We ran r2SCAN+rVV10 on CsAgSrBr4 in P2_1/m and found that its principal component of the electric field gradient at the strontium site is -4.40 ×10²¹ V/m², its strontium electric field gradient (EFG) asymmetry parameter is 0.72, its modulus of the strontium nuclear quadrupole coupling e²Qq/h is 32.5 MHz and its highest pure quadrupole resonance frequency of strontium is 5.17 MHz.

When Sr2F5 in Ibam is calculated with r2SCAN, the principal component of the electric field gradient at the strontium site is 3.60 ×10²¹ V/m², the strontium electric field gradient (EFG) asymmetry parameter is 0.30, the modulus of the strontium nuclear quadrupole coupling e²Qq/h is 26.6 MHz and the highest pure quadrupole resonance frequency of strontium is 4.40 MHz.

We ran r2SCAN on LuTaO4 in I4_1/a and found that its principal component of the electric field gradient at the lutetium site is -2.68 ×10²¹ V/m², its lutetium electric field gradient (EFG) asymmetry parameter is 0.00, its modulus of the lutetium nuclear quadrupole coupling e²Qq/h is 226 MHz, its highest pure quadrupole resonance frequency of lutetium is 48.4 MHz, its principal component of the electric field gradient at the tantalum site is 22.2 ×10²¹ V/m² and its tantalum electric field gradient (EFG) asymmetry parameter is 0.00.

When Ni5GaAl2 in I4/mmm is calculated with r2SCAN, the principal component of the electric field gradient at the gallium site is 1.22 ×10²¹ V/m², the gallium electric field gradient (EFG) asymmetry parameter is 0.00, the modulus of the gallium nuclear quadrupole coupling e²Qq/h is 5.04 MHz, the highest pure quadrupole resonance frequency of gallium is 2.52 MHz, the principal component of the electric field gradient at the aluminum site is 0.06 ×10²¹ V/m² and the aluminum electric field gradient (EFG) asymmetry parameter is 0.00.

We ran r2SCAN+U on Fr2MnV2O6Br2 in Cmm2 and found that its principal component of the electric field gradient at the francium site is 9.15 ×10²¹ V/m², its francium electric field gradient (EFG) asymmetry parameter is 0.11, its principal component of the electric field gradient at the manganese site is -8.31 ×10²¹ V/m², its manganese electric field gradient (EFG) asymmetry parameter is 0.34, its modulus of the manganese nuclear quadrupole coupling e²Qq/h is 66.3 MHz and its highest pure quadrupole resonance frequency of manganese is 19.5 MHz.

When CsEuBr3 in Pnma is calculated with r2SCAN+rVV10, the principal component of the electric field gradient at the cesium site is 2.50 ×10²¹ V/m², the cesium electric field gradient (EFG) asymmetry parameter is 0.56, the modulus of the cesium nuclear quadrupole coupling e²Qq/h is 0.207 MHz, the highest pure quadrupole resonance frequency of cesium is 0.043 MHz, the principal component of the electric field gradient at the europium site is -1.18 ×10²¹ V/m² and the europium electric field gradient (EFG) asymmetry parameter is 0.83.

We ran r2SCAN on MgPtIn2 in Cmcm and found that its principal component of the electric field gradient at the magnesium site is -2.25 ×10²¹ V/m², its magnesium electric field gradient (EFG) asymmetry parameter is 0.99, its modulus of the magnesium nuclear quadrupole coupling e²Qq/h is 10.8 MHz, its highest pure quadrupole resonance frequency of magnesium is 2.87 MHz, its principal component of the electric field gradient at the indium site is 4.88 ×10²¹ V/m² and its indium electric field gradient (EFG) asymmetry parameter is 0.92.

We ran r2SCAN on Zr2BSe in R-3m and found that its principal component of the electric field gradient at the zirconium site is 1.28 ×10²¹ V/m², its zirconium electric field gradient (EFG) asymmetry parameter is 0.00, its modulus of the zirconium nuclear quadrupole coupling e²Qq/h is 5.44 MHz, its highest pure quadrupole resonance frequency of zirconium is 1.63 MHz, its principal component of the electric field gradient at the boron site is 0.05 ×10²¹ V/m² and its boron electric field gradient (EFG) asymmetry parameter is 0.00.